DFT results

crystal; space group; system; method; remark; result
Cd2HgTe3; Pmn21, No. 31; cadmium-site indium (site 1 of 2), 1 in every 8 substituted; SCAN; -; calculated gap between filled and empty levels 0.000 eV
HfNbSnS6; P312, No. 149; 2D sheet, 1-layer; MS0; -; work function 5.75 eV
ScRu2CoGa4; R-3m, No. 166; (11-20) face, thickness t = 8.5 Å; r2SCAN+rVV10; -; calculated band gap 0.00 eV
Ta2Te3; C2/m, No. 12; 2D sheet, 2 layers thick; r2SCAN+D3(BJ); -; cleavage energy 0.46 J/m2
B1 barium oxide; -; barium-site cesium, 1 in every 27 substituted; PBEsol; doubtful; substitution energy 3.59 eV
La8Rh3Co; R-3m, No. 166; neutral lanthanum vacancy (next to 3 Rh), periodic cell with 24 atoms; SCAN+rVV10; -; density of states within about 0.4 eV of the Fermi level 0.864 states/eV per atom
InAlAsSb; Pmmn; (100) surface, 17.5 Å film; r2SCAN; doubtful; density of states within about 0.2 eV of the Fermi level 0.337 states/eV per atom
La8Al2Sb2Se3S; C2/m; -; HSE06; -; formation energy -1.53 eV/atom